DFT results

| Crystal | Space group | System | Functional | Remark | Result |
|---|---|---|---|---|---|
| TiPdSi2 | Pmn2_1 | (100) facet, 3.9 Å thin film | DFT-r2SCAN | - | work function Φ 4.6 eV |
| spinel CdIn2O4 | Fd-3m | Vac_Cd^{×}, 28-atom cell, μ_i = μ_i(pure element) | MACE-MPA-0 (machine-learned potential) | - | ΔE_f 4.7 eV |
| TaIrTe4 | Pmn2_1 | isolated sheet, 2L | PBE+D3(BJ) | - | work function Φ 4.3 eV |
| Fe2ZnHgSb4 | P-3m1 | Zn_Sb^{×} (site 3 of 4), 48-atom cell, μ_i = μ_i(pure element) | DFT-PBEsol | - | ΔE_f 0.7 eV |
| TaMoS2Se2 | P-6m2 | Se_Ta^{×}, 24-atom supercell | PBE+D3(BJ) | - | average outward breathing displacement of the defect's nearest neighbours 0.108 angstrom; largest host-atom relaxation distance 0.125 angstrom |
| ScLa2FeO6 | R-3 | - | DFT-PBEsol | not the ground state; doubtful | atomic volume 12 Å^3/atom |
| 6R-CaSi2 | R-3m | neutral C interstitial, 24-atom cell, Ca-rich | SevenNet-l3i5 (machine-learned potential) | - | ΔE_f 1.7 eV |
| CuCrSe2 | R3m | (11-20) facet, 7.3 Å thin film | DFT-r2SCAN | doubtful | N(E) within ~0.2 eV of E_F 0.169 states/eV per atom; spin polarization near the Fermi level 100 % |
| Sn2Si2SSe7 | P1 | - | DFT-PBE | doubtful | effective mass of electrons 0.92 m0 |
| CrF2 | P21/c | (001) surface, 4.7 Å film | DFT-PBEsol | - | surface formation energy 0.8 J/m² |
| BaTe | - | (110) slab, about 10 Å thick, with strontium in place of the outermost barium | PBE0@PBE | - | ionization potential (IP) 5.2 eV |
| sinoite (Si2N2O) | - | - | HSE06@PBE | - | calculated min. direct gap 6.390 eV |